* Ag-Al compound Ag2Al7 (space group P-31m, no. 162): PET-OMat-S (machine-learned potential) bulk modulus 79 GPa
* LaNb2Ru3 (space group P4/mmm), +1.6% biaxial strain in the (100) plane: DFT (r2SCAN) (remark: without LO-TO splitting) highest zone-center phonon frequency 263 cm⁻¹
* tungsten titanium carbide (WTiC2) (space group Amm2, no. 38): DFT (r2SCAN) electron-phonon coupling constant λ 0.448, electrons' mean free path at 300 K 3.724 nm
* Cr-In compound Cr4In (space group I4/m, no. 87): vdW-DF3-opt1 density of states within about 0.2 eV of the Fermi level 0.827 states/eV per atom
* Ti6InBi (space group Pm-3): DFT (LDA) volume 17.1 Å³ per atom
* magnesium cadmium oxide (MgCdO2) (space group Pmmn, no. 59): RPA@r²SCAN formation energy -2.10 eV per atom
* Ba2Ga3Si3In2 (space group C2, no. 5): DFT-PBEsol density of states within about 0.4 eV of the Fermi level 0.341 states/eV per atom, energy of mixing from BaGa3In and BaSi3In in the I4mm structure 19.76 meV/atom
* NbOCl2Br (space group C2/m, no. 12): DFT (r2SCAN) (remark: doubtful) hole mass (harmonic mean over directions) 3.227 m_e